Calculated properties

## MoTe2, antimony at the tellurium position (SbTe) in a sheet, dopant: Sb, 7.14%
PW91 results
remark: doubtful: the moment doesn't fit the electron count, so bands are partly filled on this k-mesh
cell spin magnetic moment: 0.555 μB
max. atomic spin moment ms: 0.076 μB

## Ga3Fe [P42/mnm], copper at the iron position (CuFe), dopant: Cu, 12.5%
DFT-LDA results
remark: doubtful: the moment doesn't fit the electron count, so bands are partly filled on this k-mesh
cell spin magnetic moment: 0.715 μB
max. atomic spin moment ms: 0.257 μB

## M-TaYO4, magnesium at the yttrium position (MgY), on 1 of 4 sublattice sites
r2SCAN+rVV10 results
cell spin magnetic moment: 1 μB
max. atomic spin moment ms: 0.161 μB

## cubic TiSrO3 [Pm-3m], neutral titanium-on-strontium antisite defect (TiSr), periodic cell with 35 atoms
DFT-LDA results
remark: doubtful: the moment doesn't fit the electron count, so bands are partly filled on this k-mesh
cell spin magnetic moment: 1.776 μB
max. atomic spin moment ms: 1.489 μB

## AlPS4 [P-42c], zinc at the aluminum position (ZnAl), on 1 of 4 sublattice sites
DFT-LDA results
remark: doubtful
cell spin magnetic moment: 0.000 μB
max. atomic spin moment ms: 0.000 μB

## AlGaSb2 [P3m1], neutral antimony-on-gallium antisite defect (SbGa) (site 3 of 3), periodic cell with 36 atoms
DFT (r2SCAN) results
remark: doubtful
cell spin magnetic moment: 0.222 μB
max. atomic spin moment ms: 0.021 μB

## In2Sc3N5 [C2/m], titanium at the scandium position (TiSc) (site 1 of 2), dopant: Ti, 11.1%
SCAN results
cell spin magnetic moment: 0.991 μB
max. atomic spin moment ms: 0.621 μB

## LuAl3O6 [R3], neutral Al vacancy (site 2 of 3), 40-atom cell
DFT (PBEsol) results
cell spin magnetic moment: 3.001 μB
max. atomic spin moment ms: 0.354 μB